Simulation summary

Calculations on HCN adsorbed on the (100) facet of RuAl with Al as the terminating layer with r2SCAN+rVV10//rev-vdW-DF2 (remark: the same calculation in rev-vdW-DF2 missed its lab check on binding energies) yield a G_ads (harmonic), 10 Pa, 200 °C of -0.37 eV, a G_ads (harmonic), 10 Pa, 300 °C of -0.10 eV and a G_ads (harmonic), 10 Pa, 400 °C of 0.16 eV.

With RPBE//rev-vdW-DF2, we obtain for MoBr3 adsorbate on the silicon-terminated (112) face of tetragonal-phase MoSi2 (remark: the same calculation in rev-vdW-DF2 missed its lab check on binding energies) a G_ads (harmonic), 10 Pa, 200 °C of -2.19 eV, a G_ads (harmonic), 10 Pa, 300 °C of -1.89 eV and a G_ads (harmonic), 10 Pa, 400 °C of -1.60 eV.

With rev-vdW-DF2, we obtain for the Ta(N(CH3)2)5 adsorbate on the Al-terminated Al3Ta(110) slab (remark: this method missed its lab check on binding energies) a G_ads (harmonic), 10 Pa, 200 °C of 0.57 eV, a G_ads (harmonic), 10 Pa, 300 °C of 0.87 eV and a G_ads (harmonic), 10 Pa, 400 °C of 1.16 eV.

Calculations on Zn(C2H5)Cl adsorbed on Ir(111) with RPBE//rev-vdW-DF2 (remark: the same calculation in rev-vdW-DF2 missed its lab check on binding energies; a bond is so stretched that an adsorbate may be little more than its pieces; some starts fell apart, so it may be short-lived) yield a G_ads (harmonic), 10 Pa, 200 °C of 0.63 eV, a G_ads (harmonic), 10 Pa, 300 °C of 0.86 eV and a G_ads (harmonic), 10 Pa, 400 °C of 1.10 eV.

With rev-vdW-DF2, we obtain for Al(CH3)ClI adsorbed on an aluminum-terminated γ-TiAl(110) slab (remark: this method missed its lab check on binding energies; some starts fell apart, so it may be short-lived) a G_ads (harmonic), 10 Pa, 200 °C of -0.45 eV, a G_ads (harmonic), 10 Pa, 300 °C of -0.17 eV and a G_ads (harmonic), 10 Pa, 400 °C of 0.10 eV.

Calculations on MoO2I/Mo(110) with r2SCAN+rVV10//rev-vdW-DF2 (remark: the same calculation in rev-vdW-DF2 missed its lab check on binding energies; a bond is so stretched that an adsorbate may be little more than its pieces; some starts fell apart, so it may be short-lived) yield a G_ads (harmonic), 10 Pa, 200 °C of -5.24 eV, a G_ads (harmonic), 10 Pa, 300 °C of -4.93 eV and a G_ads (harmonic), 10 Pa, 400 °C of -4.62 eV.

With rev-vdW-DF2, we obtain for HI/Rh(111) (remark: this method missed its lab check on binding energies; some starts fell apart, so it may be short-lived) a G_ads (harmonic), 10 Pa, 200 °C of 0.27 eV, a G_ads (harmonic), 10 Pa, 300 °C of 0.48 eV and a G_ads (harmonic), 10 Pa, 400 °C of 0.69 eV.

With rev-vdW-DF2, we obtain for BCl3/Co(0001) (remark: this method missed its lab check on binding energies) a G_ads (harmonic), 10 Pa, 200 °C of -0.10 eV, a G_ads (harmonic), 10 Pa, 300 °C of 0.14 eV and a G_ads (harmonic), 10 Pa, 400 °C of 0.38 eV.

With rev-vdW-DF2, we obtain for the adsorbate cyclo[CH(SiCl3)CHCHCHCH] on a CoSi2(110) slab with Co and Si both in the terminating layer (remark: this method missed its lab check on binding energies) a G_ads (harmonic), 10 Pa, 200 °C of -0.02 eV, a G_ads (harmonic), 10 Pa, 300 °C of 0.30 eV and a G_ads (harmonic), 10 Pa, 400 °C of 0.61 eV.

Calculations on CH2CHCCH on the Ni/Si-terminated NiSi(010) surface (b < a < c setting) with optB88-vdW//rev-vdW-DF2 (remark: the same calculation in rev-vdW-DF2 missed its lab check on binding energies) yield a G_ads (harmonic), 10 Pa, 200 °C of -1.81 eV, a G_ads (harmonic), 10 Pa, 300 °C of -1.49 eV and a G_ads (harmonic), 10 Pa, 400 °C of -1.18 eV.

Calculations on Al(C2H5)2(acac)* on Al–Ir-terminated IrAl(110) (acac: acetylacetonate) with optB88-vdW//rev-vdW-DF2 (remark: the same calculation in rev-vdW-DF2 missed its lab check on binding energies; a bond is so stretched that an adsorbate may be little more than its pieces) yield a G_ads (harmonic), 10 Pa, 200 °C of -0.06 eV, a G_ads (harmonic), 10 Pa, 300 °C of 0.32 eV and a G_ads (harmonic), 10 Pa, 400 °C of 0.70 eV.

Calculations on CH3CH2CH3 on the Ru/Si-terminated CsCl-type RuSi(110) surface with optB88-vdW//rev-vdW-DF2 (remark: the same calculation in rev-vdW-DF2 missed its lab check on binding energies) yield a G_ads (harmonic), 10 Pa, 200 °C of 0.65 eV, a G_ads (harmonic), 10 Pa, 300 °C of 0.87 eV and a G_ads (harmonic), 10 Pa, 400 °C of 1.08 eV.